{"formula": "Ru₅Co", "sg": "R32", "case": "neutral interstitial oxygen atom, supercell of 24 atoms", "xc": "DFT-PBEsol", "N(E) within ~0.4 eV of EF [states/eV per atom]": 0.932}
{"formula": "Y₄In₂O", "sg": "I4/mmm", "xc": "HSE12", "N(E) within ~0.4 eV of EF [states/eV per atom]": 0.269}
{"formula": "Au₃Ag₇Zn", "sg": "P3", "xc": "HSEsol", "remark": "doubtful", "N(E) within ~0.4 eV of EF [states/eV per atom]": 0.206}
{"formula": "TiVRuSi₂", "sg": "Pmc2₁", "xc": "DFT-PBEsol", "N(E) within ~0.4 eV of EF [states/eV per atom]": 0.876}
{"formula": "Ba₄MgIn", "sg": "P4/mmm", "case": "neutral antisite magnesium on the barium sublattice (13-fold site), supercell of 24 atoms", "xc": "DFT-PBEsol", "N(E) within ~0.4 eV of EF [states/eV per atom]": 1.053}
{"formula": "BaMg₂Ga₆", "sg": "Immm", "xc": "DFT-r2SCAN", "N(E) within ~0.4 eV of EF [states/eV per atom]": 0.299}
{"formula": "Hf4Zr3Ti", "sg": "Pmn21", "case": "W substituting for Zr (site 1 of 2), 1 in 12", "xc": "DFT-PBEsol", "N(E) within ~0.4 eV of EF [states/eV per atom]": 1.110}
{"formula": "Ta₄Nb₃C₇", "sg": "R3̄m", "case": "substitutional titanium on the tantalum site (site 1 of 2), 25% Ti doping", "xc": "DFT-PBEsol", "N(E) within ~0.4 eV of EF [states/eV per atom]": 0.331}
{"formula": "MnV2O4", "sg": "I41/amd", "case": "Ti substituting for V, 1 in 8", "xc": "DFT-r2SCAN", "remark": "not the ground state; doubtful: the cells may differ in a second way, such as a distortion that only some of them made, so their differences needn't come from the stated change", "N(E) within ~0.4 eV of EF [states/eV per atom]": 0.302}
{"formula": "AuCu₂Sn₃", "sg": "P3̄m1", "case": "neutral vacant tin site (site 1 of 3), supercell of 36 atoms", "xc": "N12", "N(E) within ~0.4 eV of EF [states/eV per atom]": 0.366}
{"formula": "RuAgO₄", "sg": "C2/c", "case": "substitutional cobalt on the ruthenium site, 1 out of 4", "xc": "DFT-r2SCAN", "N(E) within ~0.4 eV of EF [states/eV per atom]": 0.421}
{"formula": "ScPd₅As", "sg": "P4/mmm", "case": "substitutional gallium on the arsenic site, 1 out of 4", "xc": "DFT-HSE06", "N(E) within ~0.4 eV of EF [states/eV per atom]": 0.157}
{"formula": "PdTe₄", "sg": "Pmna", "xc": "DFT (LDA)", "N(E) within ~0.4 eV of EF [states/eV per atom]": 0.514}
{"formula": "L12 CrNi₃", "xc": "vdW-DF-cx", "N(E) within ~0.4 eV of EF [states/eV per atom]": 1.205, "spin polarization P close to the Fermi level [%]": 65.00, "largest local magnetic moment (spin contribution) [μB]": 1.974}
{"formula": "Zr8In2C3N3", "sg": "P-3m1", "case": "Hf substituting for Zr (next to 6 C), 1 in 24", "xc": "DFT-PBEsol", "remark": "doubtful", "N(E) within ~0.4 eV of EF [states/eV per atom]": 0.265}
{"formula": "ScZnGaAl", "sg": "Pmmm", "case": "Ta substituting for Sc, 1 in 8", "xc": "r2SCAN+D3(BJ)-ATM+SOC", "N(E) within ~0.4 eV of EF [states/eV per atom]": 0.283}
{"formula": "Na₃Li₃Zn₂NiO₆", "sg": "P31m", "xc": "DFT-PBEsol", "N(E) within ~0.4 eV of EF [states/eV per atom]": 0.256, "spin polarization P close to the Fermi level [%]": -99.64, "largest local magnetic moment (spin contribution) [μB]": 1.442, "mixing energy relative to NaLiZnO₂ and NaLiNiO₂ in the P3m1 structure [meV/atom]": 31.20}
{"formula": "Zr₆N", "sg": "P3̄1m", "xc": "BEEF-vdW", "N(E) within ~0.4 eV of EF [states/eV per atom]": 0.942}
{"formula": "SrCa₂Pt₈Pd", "sg": "C2/m", "case": "neutral antisite palladium on the platinum sublattice (7-fold site), supercell of 36 atoms", "xc": "DFT-PBEsol", "N(E) within ~0.4 eV of EF [states/eV per atom]": 0.607}
{"formula": "MoW₂O₈", "sg": "Amm2", "case": "substitutional vanadium on the tungsten site (7-fold site), 1 out of 6", "xc": "DFT-r2SCAN", "N(E) within ~0.4 eV of EF [states/eV per atom]": 0.224}
{"formula": "CaCr2B6", "sg": "Immm", "case": "neutral Cr vacancy, 27-atom cell", "xc": "DFT-PBEsol", "N(E) within ~0.4 eV of EF [states/eV per atom]": 0.344}
{"formula": "MgWPd₆", "sg": "P4/mmm", "case": "neutral antisite palladium on the tungsten sublattice, supercell of 32 atoms", "xc": "r2SCAN+D3(BJ)", "N(E) within ~0.4 eV of EF [states/eV per atom]": 0.610}
{"formula": "LiMgPdSn", "sg": "F4̄3m", "xc": "rev-vdW-DF2", "N(E) within ~0.4 eV of EF [states/eV per atom]": 0.273}
{"formula": "V₄PdS₈", "sg": "I4̄m2", "xc": "DFT (LDA)", "N(E) within ~0.4 eV of EF [states/eV per atom]": 0.947}
{"formula": "B2 CoAl", "case": "substitutional copper on the cobalt site, 1 out of 16", "xc": "DFT-r2SCAN", "N(E) within ~0.4 eV of EF [states/eV per atom]": 0.466}
{"formula": "Pd₂AgSn", "sg": "Fm3̄m", "xc": "DFT-r2SCAN", "N(E) within ~0.4 eV of EF [states/eV per atom]": 0.371}
{"formula": "Cu₇GaAl₄", "sg": "P1̄", "xc": "TM", "N(E) within ~0.4 eV of EF [states/eV per atom]": 0.228}
{"formula": "ordered Ba₀.₅Sr₀.₂₅Ca₀.₂₅", "sg": "F4̄3m", "case": "substitutional zirconium on the calcium site, 1 out of 8", "xc": "DFT-PBEsol", "N(E) within ~0.4 eV of EF [states/eV per atom]": 1.474}
{"formula": "Ru3Cu8", "sg": "C2/m", "case": "Ag substituting for Ru (next to 11 Cu and 1 Ru), 1 in 9", "xc": "r2SCAN+SOC", "N(E) within ~0.4 eV of EF [states/eV per atom]": 0.913}
{"formula": "Ta₃SiGe₅", "sg": "C2", "xc": "DFT-PBEsol", "N(E) within ~0.4 eV of EF [states/eV per atom]": 0.317, "arithmetic mean of the Voigt and Reuss shear moduli [GPa]": 122.1, "Young's modulus (Voigt–Reuss–Hill average) [GPa]": 295.9, "highest Γ-point phonon frequency of the simulation cell [cm-1]": 355.4, "mixing energy relative to TaSi₂ and TaGe₂ in the P6422 structure [meV/atom]": 10.56, "VRH Poisson's ratio": 0.211}
{"formula": "WIr₂Rh", "sg": "Amm2", "xc": "DFT-r2SCAN", "N(E) within ~0.4 eV of EF [states/eV per atom]": 0.596}
{"formula": "Pt₆AuSn", "sg": "P4/mmm", "xc": "r2SCAN+SOC", "N(E) within ~0.4 eV of EF [states/eV per atom]": 0.817}